Simulation summary

compound	space group	case	theory	remark	result	experimental value
monoclinic In₄TeS₃	Pm	-	PET-MAD-S 1.6 (machine-learned potential)	-	compression modulus 27 GPa	-
monoclinic AlInSe₃	C2/m	pressurized to 3 GPa	HSE06+D3(BJ)	-	lowest Γ-point phonon frequency excluding acoustic modes (imaginary reported as negative) 42.26 cm^-1	-
monoclinic PdK₂S₃	C2/m	-	r2SCAN+rVV10	-	volume 23 Å³ per atom	-
cubic Cu₄InMg	F4̄3m	-	r2SCAN+SOC	-	DOS within ~0.2 eV of EF 0.437 states/eV per atom	-
Mg3AlGaSe6	R3m	-	r²SCAN	-	theoretical minimum direct band gap 0.173 eV	-
HfMoB4	P6/mmm	-	GGA-PBEsol	-	volume 9 Å³ per atom	-
CsGeSbI6	P312	-	PET-OMAD-S (machine-learned potential)	without LO-TO splitting	top zone-centre optical mode 160 cm^-1	-
α-N	Pa3̄	-	SevenNet-0+D3(BJ) (machine-learned potential)	-	volume 22 Å³ per atom	-
orthorhombic Mg₃HgSTe₃	Amm2	-	HSE	-	theoretical minimum direct band gap 1.374 eV; harmonic average of the effective mass of holes over crystal directions 0.378 mₑ	-
rhombohedral Sn₄PbTe₅	R3̄m	-	HSE12s	-	theoretical minimum direct band gap 0.359 eV	-
rhombohedral H₃OBr	R3m	-	HSE06+D3	-	volume 14 Å³ per atom	-
tetragonal Fe₂TaZr	P4/mmm	-	RPA@PBEsol	doubtful: it includes the strain energy of another functional's geometry	formation energy per atom -0.1 eV/atom	-
rhombohedral In₂YRbBr₆	R3	cell parameters taken from RbYIn₂Cl₆	GGA-PBEsol	-	theoretical Eg 2.4 eV	-
Mg3CdO4	Cmmm	-	GGA-PBEsol	-	lowest Γ-point phonon frequency excluding acoustic modes (imaginary reported as negative) 150.2 cm^-1; mean high-frequency relative permittivity 3.862; isotropic average of the lattice thermal conductivity tensor at 300 K 8.354 W/(m·K); average lattice thermal conductivity of the isotopically pure crystal at 300 K 8.566 W/(m·K); direction-averaged n(0) 1.965	-
orthorhombic NiGe	Pnma	ε = +2% along [001], all other strain components zero	HSE	-	DOS within ~0.2 eV of EF 0.214 states/eV per atom; strain energy 3.155 meV/atom; applied uniaxial stress (σ > 0 for tension) 4.040 GPa	-
cubic AlBa₂AsO₆	Fm3̄m	-	AM05	-	effective mass of electrons 0.17 mₑ	-
trigonal RhK₂O₂F	P3̄m1	-	r²SCAN	-	lowest Γ-point phonon frequency excluding acoustic modes (imaginary reported as negative) 103.7 cm^-1; mean high-frequency relative permittivity 4.505; direction-averaged n(0) 2.123; ne − no -0.624	-
cubic AgNi₃N	Pm3̄m	biaxially strained by +1.5% in the (001) plane	GGA-PBEsol	-	net magnetic moment μ 0.0 Bohr magnetons per atom	-
CoCuAl2	Fm-3m	-	WC	-	DOS within ~0.2 eV of EF 0.520 states/eV per atom; ⟨vF⟩ 5.502 10⁵ m/s	-
ZnS	R-3m	-	r2SCAN0	-	theoretical Eg 4.2 eV	ZnS (zincblende, F-43m): band gap = 3.68 eV (300 K)
orthorhombic Ca₂RbCl₅	Immm	[010]–[100] shear strain: +1.2%	DD-r2SCANH+SOC	-	theoretical Eg 8.1 eV	-
monoclinic Ga₄N₃P	Cm	-	HSE	-	volume 13 Å³ per atom	-
monoclinic BiSbGeO₅	Cm	-	CHGNet 0.3.0+D3(BJ) (machine-learned potential)	-	volume 14 Å³ per atom	-
tetragonal Zn₅LaP	P4/mmm	-	HSE	-	compression modulus 55 GPa	-
Ga3Al4Sb7	R3m	-	r2SCAN+D3(BJ)	-	formation energy per atom -0.2 eV/atom	-
tetragonal RhCuScSi₂	I4̄m2	-	r2SCAN-L	-	formation energy per atom -0.7 eV/atom	-
rhombohedral Hg₂Cd₃Se₅	R3m	biaxially strained by -0.5% in the (101̄0) plane	r²SCAN	without LO-TO splitting	top zone-centre optical mode 193 cm^-1	-
InP	-	[110]–[001] shear strain: +3.6%	DD-RSH-CAM	-	theoretical minimum direct band gap 1.210 eV	unstrained InP (sphalerite, F-43m): band gap = 1.35 eV (at Γ)
trigonal PtSn₂Se₆	P3̄1m	(0001) in-plane biaxial strain of +1.5%, no out-of-plane cell relaxation	DFT-LDA	-	strain energy 5.087 meV/atom; average in-plane stress (σxx + σyy)/2 (tensile > 0) 2.252 GPa	-
tetragonal AlScN₂	P4/nmm	pressurized to 3 GPa	HSE	-	a 3.060 angstrom; length of lattice vector c 8.394 angstrom; ρ_calc 4.223 g/cc; mean nearest-neighbour distance 1.999 angstrom; shortest Al–neighbor distance in the first coordination shell 1.916 angstrom; longest Al–X distance (X = first-shell neighbor) 2.164 angstrom	-
tetragonal CdBeGeO₄	I4̄	-	SCAN0	-	volume 12 Å³ per atom	-
cubic SrGeF₆	Fm3̄m	(111) in-plane biaxial strain of +2.4%, no out-of-plane cell relaxation	GGA-PBEsol	-	strain energy 7.000 meV/atom; average in-plane stress (σxx + σyy)/2 (tensile > 0) 2.377 GPa	-